First-principles data

[BEEF-vdW on rescaled rev-vdW-DF2 geometries] a layer of atomic H on the N-terminated ε-TaN(10-11) surface, 9.5 H atoms/nm² (remark: the same calculation in rev-vdW-DF2 missed its lab check on pure metals): average H binding energy per atom relative to gas-phase ½ H2, negative when exothermic = -0.57 eV